## Li2AuAlAs2 (space group R3m), neutral Au antisite on the Al site, relative to the pure elements, supercell of 24 atoms
revPBE+D3(BJ) results
remark: doubtful: it includes the strain energy of another functional's geometry
defect formation energy: 0.19 eV

## Ba5Ge3 (space group P4/ncc), neutral Ge self-interstitial, 32-atom host supercell, Ba-rich regime
SCAN results
remark: doubtful: it includes the strain energy of another functional's geometry
defect formation energy: 1.86 eV

## In2AlAs3 (space group I-4m2), neutral Al vacancy, relative to the pure elements, supercell of 30 atoms
DFT-PBEsol results
defect formation energy: 3.71 eV

## CdZnO2 (space group P3m1), neutral Zn self-interstitial, relative to the pure elements, supercell of 36 atoms
DFT (r2SCAN) results
remark: doubtful: it includes the strain energy of another functional's geometry
defect formation energy: 0.97 eV